First-principles data

According to r2SCAN+U, Zn15NiW8O32 in P1, no. 1 has a density of 6.73 g/cm^3 and a formation energy with respect to competing phases of 156 meV per atom.

According to r²SCAN, PbLu2O2 in I4/mmm has a density of 10.10 g/cm^3, a formation energy with respect to competing phases of -24 meV per atom, a cohesive energy of 6.17 eV per atom and an electronic density of states at the Fermi level N(E_F) of 0.21 per eV per atom.

According to r2SCAN+U, MgVO2 in I41/amd, no. 141 has a density of 4.58 g/cm^3 and a formation energy with respect to competing phases of 9 meV per atom.

According to r²SCAN, Sr4Sn11TcO16 in Pm, no. 6 has a density of 5.63 g/cm^3 and a cohesive energy of 4.70 eV per atom.

At the r²SCAN level, durangite (NaAl(AsO4)F) shows a density of 3.91 g/cm^3, a formation energy with respect to competing phases of -43 meV per atom and a cohesive energy of 4.92 eV per atom. Measurements on it find a density of 3.915 g/cm³ (durangite, monoclinic, calculated from X-ray cell).

According to r²SCAN, PdGeSb in Pbca, no. 61 has a density of 8.19 g/cm^3, a formation energy with respect to competing phases of 25 meV per atom, a cohesive energy of 3.79 eV per atom and an electronic density of states at the Fermi level N(E_F) of 0.14 per eV per atom.

At the r2SCAN+rVV10 level, A15 Ta3Au in Pm-3n, no. 223 shows a density of 17.54 g/cm^3, a formation energy with respect to competing phases of 53 meV per atom, a cohesive energy of 7.28 eV per atom and an electronic density of states at the Fermi level N(E_F) of 1.47 per eV per atom.

At the r2SCAN+rVV10 level, Cu2HgSnTe4 in I-42m, no. 121 shows a density of 6.68 g/cm^3, a formation energy with respect to competing phases of 2 meV per atom, a cohesive energy of 2.98 eV per atom and an electronic density of states at the Fermi level N(E_F) of 0.03 per eV per atom. Experimentally, it has a density of 6.81 g/cm³ (tetragonal, calculated from X-ray cell).